Calculated properties

Task: estimate the r2SCAN on r2SCAN+rVV10 geometries result for a free-standing rutile (P42/mnm) GeO2(110) slab with 4 cation layers (double-sided adsorption, 2 HCl per side per (2×1) cell of 36 Å²) (remark: not checked against measurements).
Answer: surface energy σ (mean of both faces, relative to the crystal and free HCl at 0 K) 0.14 J m-2, E_rel (refs. bulk P42/mnm rutile and free HCl, 0 K) 37.6 meV per cation and E_ads per HCl on the clean slab (negative if exothermic) -1.143 eV

Q: What does one-shot HSE06 on r2SCAN+rVV10 orbitals and geometries give for a freestanding (001)-oriented Hf0.5Zr0.5O2 thin film 3 cation layers thick, cut from the ferroelectric orthorhombic Pca2_1 phase (polar axis [001], Hf planes alternating with Zr planes, 1×2 cell, 1 × (O²⁻ adsorbed on the + face, O²⁻ removed from the − face) per 53 Å² cell) (remark: not checked against measurements; it may have no barrier to the lower form; only metastable)?
A: The surface energy σ (mean of both faces) is 1.85 J m-2 and the E − E(bulk monoclinic P21/c) is 1083.3 meV per cation.

Q: What does LDA on rescaled PBEsol geometries give for titanium(III) nitride (375) [Fm-3m] (unreconstructed, vicinal to Ti-terminated (111), second-lowest-energy step-edge termination (PBEsol, midway chemical potentials), least-coordinated atom Ti with 2 neighbours, stoichiometric) (remark: not checked against measurements)?
A: The surface energy σ (chemical potentials midway between the pure elements' limits) is 4.34 J m-2.

Q: What does r2SCAN on r2SCAN+rVV10 geometries give for an isolated AlN(110) slab of 10 cation planes built from the B1 (Fm-3m) phase (double-sided adsorption, 2 HF per side per (2×2) cell of 46 Å²) (remark: not checked against measurements)?
A: The surface energy σ (mean of both faces, relative to the crystal and free HF at 0 K) is 0.62 J m-2, the relative energy (bulk P63mc wurtzite plus free HF at 0 K set to zero) is 419.4 meV per cation, the polymorph energy of the parent crystal versus bulk wurtzite (P63mc) is 331.0 meV per cation and the E_ads per HF on the clean slab (negative if exothermic) is -4.203 eV.